First-principles data

Mg2ZnTeO6 (R3, #146) was studied in r²SCAN, where its hole effective mass in the ab plane equals 4.0 m0 and its hole mass parallel to the c-axis equals 2.2 m0.
Zr6Rh5Pt (Immm, #71) was studied in r²SCAN, where its mean Zr Bader volume equals 13.6 Å³, its mean Rh Bader volume equals 21.8 Å³ and its mean Pt Bader volume equals 24.6 Å³.
The 121Sb Mössbauer spectrum of Ba3Sb2Se7 (C2/c) was studied in r2SCAN+rVV10, where its average isomer shift relative to InSb equals -4.01 mm/s.
Hf2WB6 (P6/mmm, #191) was studied in r²SCAN, where its size of the spin moment per tungsten atom with spin-orbit interaction included equals 0.30 μB and its total spin moment M_spin with spin–orbit coupling (SOC) equals 0.47 μB per formula unit.
Within r2SCAN+rVV10, La3SiN (Pnma) is found to have a R(450 nm) of 42 %, a R(550 nm) of 47 %, a R(633 nm) of 47 % and a R(650 nm) of 47 %.
LaNi2Cu2 (I4/mmm, #139) was studied in r²SCAN, where its interband part of Im ε(ω) at a photon energy of 3 eV equals 14 and its interband part of Im ε(ω) at a photon energy of 5 eV equals 5.8.
V4Mn3Ir (Pmmm, #47) was studied in r²SCAN (remark: metallic, and in good metals electrons carry most of the heat), where its K/μ equals 1.45, its P-wave velocity VP equals 5.33 km/s, its speed of sound (transverse waves) equals 3.19 km/s, its average speed of sound equals 3.53 km/s, its ΘD equals 440 K and its theoretical minimum κL equals 1.1 W/(m K).
Within r²SCAN, Al3Si (Pm-3m, #221) is found to have a shear modulus of elasticity of 22.6 GPa, an elastic modulus of 62.5 GPa, a Poisson ratio of 0.38, a D_calc of 2.95 g/cm^3, a bulk modulus of 88.6 GPa and a universal anisotropy index (5G_V/GR + KV/KR − 6) of 1.3.